Calculated properties

Formula & Space group & Theory & Remark & Enthalpy of formation [eV atom⁻¹] \\
\hline
MnW3B8 & Fmmm & optB88-vdW & not the ground state; doubtful: it includes the strain energy of another functional's geometry & -0.09 \\
ordered Hf0.5Zr0.5SeTe & Pm & r2SCAN+D3(BJ) & - & -1.29 \\
MgLaZn2Cd & I-4m2 & PBEsol & - & -0.27 \\
Pb3SnO6 & R-3 & AM05 & - & -1.09 \\
RbAgH2I4 & I222 & LDA & - & -0.72 \\
Pb3SnS2Se2 & R-3m & LDA & - & -0.53 \\
TaNb2Te6H3 & Cm & HSE06+D3(BJ) & - & -0.59 \\
AlGa3GeO8 & Cm & optPBE-vdW & doubtful: it includes the strain energy of another functional's geometry & -2.20 \\
ordered HgSe0.25Te0.75 & Amm2 & MS2 & doubtful: it includes the strain energy of another functional's geometry & -0.16 \\
ordered Mg3In0.5Al0.5 & P4/mmm & PET-MAD-S 1.6 (machine-learned potential) & - & -0.06 \\
ordered Hf0.5Zr1.5Zn & P4mm & r²SCAN & - & -0.20 \\
MoNi3 & Pmmm & HSE06 & doubtful: it includes the strain energy of another functional's geometry & 0.17 \\
CaZrSb & P4/nmm & rMS-RPBEl & doubtful: it includes the strain energy of another functional's geometry & -0.79 \\
BeCd3Se4 & R3m & PET-OMat-S (machine-learned potential) & - & -0.58 \\
KGaPH & P3m1 & PET-MAD-S 1.6 (machine-learned potential) & - & -0.50 \\
TaNbRu3 & Cmcm & r2SCAN+SOC & doubtful: it includes the strain energy of another functional's geometry & -0.25 \\
Mg2Zn2S3Te & R3m & PBEsol & - & -0.89 \\
ScTa5 & P-62m & LAK & - & 0.26 \\
ScPdIn5 & P4/mmm & r²SCAN & - & -0.43 \\
BePb4S5 & Immm & PET-OMAD-S (machine-learned potential) & - & -0.45 \\
CdAl2GeSbAs3 & Cm & LDA & - & -0.21 \\
WTiMo2Te8 & Pmm2 & LAK & doubtful: it includes the strain energy of another functional's geometry & -0.21 \\
Y2TiNbGe2 & P-4m2 & BEEF-vdW & doubtful: it includes the strain energy of another functional's geometry & -0.66 \\
LaIrP & P63/mmc & TM & - & -1.12 \\